| formula | space group | system | functional | remark | result |
|---|---|---|---|---|---|
| TlIn4I5 | R-3m, rhombohedral | neutral I monovacancy (V_I) (site 3 of 3), supercell size: 30 atoms | WC | - | calculated widest gap near the Fermi level 1.145 eV; calculated gap between filled and empty levels 0.000 eV |
| TaNiRh | C2, monoclinic | - | DFT-PBEsol | doubtful: the cell and its end members may not have kept one structure | energy of mixing from TaRh2 and TaNi2 in the Immm structure -29.29 meV/atom |
| Y2Sc2In2O | I4/mmm, tetragonal | - | DFT (r2SCAN) | doubtful: the average over energy may be far from the value at the Fermi level itself, and can even change the other way | density of states within about 0.4 eV of the Fermi level 0.508 states/eV per atom |
| Mn5Ir | P-62m, hexagonal | - | DFT (r2SCAN) | - | density of states within about 0.2 eV of the Fermi level 1.103 states/eV per atom |
| Hg3S2Se | P3m1, trigonal | - | PET-OMat-S+D3(BJ) (machine-learned potential) | - | formation energy -0.17 eV per atom |
| MoPt3 | I4/mmm | (100) surface, 5.8 Å film | DFT-PBEsol | - | calculated band gap 0.00 eV |
| indium gallium zinc oxide (InGaZnO4) | R3m, rhombohedral | Nb dopant on an In site (Nb_In), substitution level 1/4 | DFT-PBEsol | - | substitution energy -0.65 eV |
| Ta8Co(110) slab | I4/mmm, tetragonal | film 13.5 angstroms in thickness | PET-OMat-S (machine-learned potential) | - | surface energy 2.44 J/m² |
| La3Pt2In3 | P-62m, hexagonal | neutral La monovacancy (V_La), supercell size: 24 atoms | WC | - | density of states within about 0.4 eV of the Fermi level 0.702 states/eV per atom |
| MgSc3Ru2 | P4/mmm | - | r2SCAN+rVV10 | - | density of states within about 0.4 eV of the Fermi level 0.521 states/eV per atom |
| Y2Ni4ZnAs3 | P-4m2 | - | DFT (r2SCAN) | - | lattice constant a 3.997 Å; lattice constant c 9.731 Å |
| La2Y3ScTe6 | C2/m | Bi substituting for Y (site 2 of 2), 11.1% Bi | DFT-PBEsol | - | density of states within about 0.4 eV of the Fermi level 0.641 states/eV per atom |
| MnSb4Se7 | C2/m, monoclinic | - | HSEsol | not the ground state | largest spin moment on one atom 4.523 μB |
| KLaNb2O6(100) slab | I-42m, tetragonal | film 8.5 angstroms in thickness | MACE-MPA-0 (machine-learned potential) | - | surface energy 0.72 J/m² |
| SnGeSi3 | C2/m, monoclinic | neutral Sn monovacancy (V_Sn), supercell size: 30 atoms | DFT-PBEsol | - | density of states within about 0.4 eV of the Fermi level 0.195 states/eV per atom |
| tripotassium orthovanadate (K3VO4) | I-42m, tetragonal | (100) face, film 8.3 angstroms in thickness | BLYP | - | calculated band gap 2.63 eV |